Pd$_{10}$ZnAg (C2/m) by PBEsol → Debye temperature from elastic constants 295.1 K
KB$_{3}$S$_{5}$ (P1) by PBEsol → Debye temperature from elastic constants 264.7 K
KNaPbHgCl$_{6}$ (R3) by PET-MAD-S 1.6 (machine-learned potential) → Debye temperature from elastic constants 129.1 K
CsNaCdTe2 (I-4m2) by PBEsol → Debye temperature from elastic constants 145.9 K
In$_{5}$GaSb$_{6}$ (C222) by PBEsol → Debye temperature from elastic constants 200.5 K
Rb$_{2}$BeO$_{2}$ (I4/mmm) by PBEsol → Debye temperature from elastic constants 215.0 K
Ba$_{2}$ZnIn (P4/mmm) by HSE06 → Debye temperature from elastic constants 173.5 K
BeAg2Br4 (#121) by PBEsol → Debye temperature from elastic constants 113.9 K
Ti$_{2}$SiGeO$_{8}$ (I-4m2) by PBEsol → Debye temperature from elastic constants 694.8 K
MgSnTe2 (P3m1) by BEEF-vdW → Debye temperature from elastic constants 167.1 K
Ta$_{2}$VCN$_{2}$ (Ama2) by PBEsol → Debye temperature from elastic constants 558.2 K
MgZn5O6 (P-3m1) by PBEsol → Debye temperature from elastic constants 532.1 K
TiAlC$_{2}$ (P4/mmm) by PBEsol → Debye temperature from elastic constants 797.3 K
Li$_{2}$Sr$_{2}$BrCl$_{5}$ (P1) by PBEsol → Debye temperature from elastic constants 207.2 K
TiNiGa (I4mm) by PBEsol → Debye temperature from elastic constants 396.5 K
MgPbSn$_{4}$Se$_{5}$S (Pm) by PBEsol → Debye temperature from elastic constants 223.4 K